Task: estimate the scalar-relativistic Hartree-Fock result for a single gas-phase pair of neutral Ar and Sb atoms (lowest electronic state found, classical scattering, repulsive part of the potential, vs. center-of-mass energy) (remark: not checked against measurements).
Answer: momentum transfer cross-section σ$_{mt}$ at a collision energy of 100 eV 4.80 Å², momentum transfer cross-section σ$_{mt}$ at a collision energy of 300 eV 2.78 Å², momentum transfer cross-section σ$_{mt}$ at a collision energy of 1000 eV 1.41 Å² and momentum transfer cross-section σ$_{mt}$ at a collision energy of 3000 eV 0.684 Å²

Task: estimate the scalar-relativistic CCSD(T) result for a single gas-phase pair of neutral Si and Kr atoms (lowest electronic state found, classical scattering, repulsive part of the potential, vs. center-of-mass energy) (remark: not checked against measurements).
Answer: momentum transfer cross-section σ$_{mt}$ at a collision energy of 100 eV 3.93 Å², momentum transfer cross-section σ$_{mt}$ at a collision energy of 300 eV 2.16 Å², momentum transfer cross-section σ$_{mt}$ at a collision energy of 1000 eV 1.04 Å² and momentum transfer cross-section σ$_{mt}$ at a collision energy of 3000 eV 0.481 Å²

Task: estimate the scalar-relativistic ωB97M-V result for a single gas-phase pair of neutral Fe and Cu atoms (lowest electronic state found, classical scattering, repulsive part of the potential, vs. center-of-mass energy) (remark: not checked against measurements).
Answer: momentum transfer cross-section σ$_{mt}$ at a collision energy of 100 eV 3.29 Å², momentum transfer cross-section σ$_{mt}$ at a collision energy of 300 eV 2.01 Å², momentum transfer cross-section σ$_{mt}$ at a collision energy of 1000 eV 1.07 Å² and momentum transfer cross-section σ$_{mt}$ at a collision energy of 3000 eV 0.566 Å²

Task: estimate the scalar-relativistic CCSD(T) result for a single gas-phase pair of neutral Hf and Au atoms (lowest electronic state found, classical scattering, repulsive part of the potential, vs. center-of-mass energy) (remark: not checked against measurements; less sure, as one determinant describes the pair poorly).
Answer: momentum transfer cross-section σ$_{mt}$ at a collision energy of 100 eV 5.39 Å² and momentum transfer cross-section σ$_{mt}$ at a collision energy of 300 eV 3.61 Å²

Q: What does scalar-relativistic Hartree-Fock give for a single gas-phase pair of neutral Ba and Ta atoms (lowest electronic state found, classical scattering, repulsive part of the potential, vs. center-of-mass energy) (remark: not checked against measurements)?
A: The momentum transfer cross-section σ$_{mt}$ at a collision energy of 100 eV is 6.01 Å², the momentum transfer cross-section σ$_{mt}$ at a collision energy of 300 eV is 3.84 Å², the momentum transfer cross-section σ$_{mt}$ at a collision energy of 1000 eV is 2.17 Å² and the momentum transfer cross-section σ$_{mt}$ at a collision energy of 3000 eV is 1.21 Å².

Task: estimate the scalar-relativistic LDA result for an isolated neutral Ti–Ti atom pair (lowest electronic state found, classical scattering, repulsive part of the potential, vs. center-of-mass energy) (remark: not checked against measurements).
Answer: momentum transfer cross-section σ$_{mt}$ at a collision energy of 100 eV 2.99 Å², momentum transfer cross-section σ$_{mt}$ at a collision energy of 300 eV 1.81 Å², momentum transfer cross-section σ$_{mt}$ at a collision energy of 1000 eV 0.965 Å² and momentum transfer cross-section σ$_{mt}$ at a collision energy of 3000 eV 0.458 Å²

Task: estimate the scalar-relativistic PBE0 result for an isolated pair of neutral F and Y atoms (lowest electronic state found, classical scattering by the repulsive part of the potential, by centre-of-mass energy) (remark: not checked against measurements).
Answer: momentum transfer cross-section σ$_{mt}$ at a collision energy of 100 eV 2.73 Å², momentum transfer cross-section σ$_{mt}$ at a collision energy of 300 eV 1.67 Å², momentum transfer cross-section σ$_{mt}$ at a collision energy of 1000 eV 0.834 Å² and momentum transfer cross-section σ$_{mt}$ at a collision energy of 3000 eV 0.374 Å²

Q: What does scalar-relativistic r2SCAN give for a single gas-phase pair of neutral V and Mn atoms (lowest electronic state found, classical scattering, repulsive part of the potential, vs. center-of-mass energy) (remark: not checked against measurements)?
A: The momentum transfer cross-section σ$_{mt}$ at a collision energy of 100 eV is 2.74 Å², the momentum transfer cross-section σ$_{mt}$ at a collision energy of 300 eV is 1.75 Å², the momentum transfer cross-section σ$_{mt}$ at a collision energy of 1000 eV is 0.987 Å² and the momentum transfer cross-section σ$_{mt}$ at a collision energy of 3000 eV is 0.499 Å².